DFT results

| formula | space group | functional | formation energy from the elements [eV/atom] |
|---|---|---|---|
| CsRb₂Ca₂Cl₇ | I4/mmm | r2SCAN+rVV10 | -2.6 |
| Y₃Cu | Cmcm | r2SCAN | -0.1 |